Computed values

According to MACE-MPA-0 (machine-learned potential), Nb5Ni2 (I4/mmm, no. 139) has an energy of formation of -0.1 eV per atom.
According to vdW-DF2, Mn2Pd5Si (Pbam, no. 55) (remark: not the ground state; doubtful: it includes the strain energy of another functional's geometry) has an energy of formation of -0.2 eV per atom.
According to PBEsol, Al2AsB2Sb3 (Fmm2, no. 42) has an energy of formation of 0.2 eV per atom.
According to SevenNet-0 (machine-learned potential), BCo6Zr2 (Fm-3m, no. 225) has an energy of formation of -0.3 eV per atom.
According to r2SCAN, Fe2PtAl3 (P4/mmm) has an energy of formation of -0.5 eV per atom.
According to SevenNet-l3i5 (machine-learned potential), CoLaZn3 (Pm-3m, no. 221) has an energy of formation of -0.1 eV per atom.
According to TM, AuO3Sm (Pm-3m, no. 221) has an energy of formation of -1.3 eV per atom.
According to SCAN+rVV10, MnO6SrTe (P312, no. 149) has an energy of formation of -2.2 eV per atom.
According to SCAN, C4MoSi2W (P3m1, no. 156) (remark: doubtful: it includes the strain energy of another functional's geometry) has an energy of formation of 0.2 eV per atom.
According to PBEsol, PtRh4 (R-3m, no. 166) has an energy of formation of 0.0 eV per atom.
At the r2SCAN level, SrCdH4F8 (F222) shows an energy of formation of -2.4 eV per atom.
At the PET-MAD-S 1.6 (machine-learned potential) level, CuAu3Ag2In4Sn2 (Amm2) shows an energy of formation of -0.1 eV per atom.
According to MACE-MPA-0 (machine-learned potential), Cu2HgGeSTe3 (Cm) has an energy of formation of -0.2 eV per atom.
At the LDA level, BrINa2 (Imma, no. 74) shows an energy of formation of -1.7 eV per atom.
At the PET-OMat-S (machine-learned potential) level, AgIn2Sb (Amm2, no. 38) shows an energy of formation of 0.0 eV per atom.
According to PBEsol, Ag2Ga3Y2 (C2/m, no. 12) has an energy of formation of -0.5 eV per atom.
At the MACE-MPA-0 (machine-learned potential) level, Fe4PdPt (F-43m, no. 216) shows an energy of formation of 0.0 eV per atom.
At the r2SCAN level, N8Na4Nb3Ta (P-4, no. 81) shows an energy of formation of -1.0 eV per atom.
At the SevenNet-0 (machine-learned potential) level, GaHf4In (C2/m, no. 12) (remark: doubtful: it relaxed to a cell whose proportions differ from the given one's by over 8%) shows an energy of formation of -0.3 eV per atom.
According to PBEsol, AgF6HoRb2 (P4/mmm, no. 123) has an energy of formation of -2.9 eV per atom.
At the r2SCAN level, AuIn12PtSr2 (I4/mmm, no. 139) shows an energy of formation of -0.4 eV per atom.
According to SevenNet-l3i5 (machine-learned potential), Y2RuPt3Si4 (P-4m2) has an energy of formation of -1.1 eV per atom.
According to optB86b-vdW, C3Y2Zr (P-3m1, no. 164) (remark: doubtful: it includes the strain energy of another functional's geometry) has an energy of formation of -0.4 eV per atom.
At the PBEsol level, TiNbSb (I4/mmm) shows an energy of formation of -0.4 eV per atom.